With BLYP, we obtain for a (001) slab of B20 manganese silicide [P2_13] (6.7-Å-thick slab) a net magnetic moment of 0.85 μB per atom.
With PBEsol, we obtain for a (110)-cut slab of IrV (approx. thickness 8 Å, Rh instead of the outermost Ir) a net magnetic moment of 0.05 μB per atom.
Calculations on the (100) surface of Fe2CoNi [I4/mmm] (3.6 Å film) with PBE yield a net magnetic moment of 2.10 μB per atom.
Calculations on a (100) slab of tetragonal Sr2HfRuO6 [I4/m] (11.2-Å-thick slab) with PBEsol (remark: doubtful) yield a net magnetic moment of 0.20 μB per atom.
Calculations on tetragonal ordered Mg0.5Zn0.5Ni2O4 [I-4] with rSCAN yield a net magnetic moment of 0.29 μB per atom.
With PBE, we obtain for the (111) surface of Co [Fm-3m] (8.0 Å film) a net magnetic moment of 1.67 μB per atom.
Calculations on a (001) slab of orthorhombic Co2NiCu2 [Immm] (12.4-Å-thick slab) with r²SCAN yield a net magnetic moment of 0.88 μB per atom.
Calculations on a (110) slab of tetragonal CoFe3 [P4/mmm] (5.9-Å-thick slab) with PW91 yield a net magnetic moment of 2.44 μB per atom.